Simulation summary

amorphous InGaZnO4 of low density (5.24 g/cm³), In atom (with a share of the trapped electrons; neighbours O at 2.08, 2.16 and 2.22 Å; nearest metal In at 2.86 Å; 2.65 Å from the defect) at interstitial H (charge -1; as a hydroxyl; nearest metals Zn at 2.4 Å, In at 2.6 Å, In at 3.0 Å, Ga at 3.2 Å and Ga at 3.2 Å) by LAK on r2SCAN geometries (remark: such values missed their lab check, which had only other elements; a learned potential made the glass; metals trap two of the electrons, and in HSE06 such forms are almost never as stable as charge +1; includes a lasting rearrangement of the glass) => ¹¹⁵In NMR quadrupolar coupling parameter C_Q -379 MHz, EFG asymmetry parameter η 0.54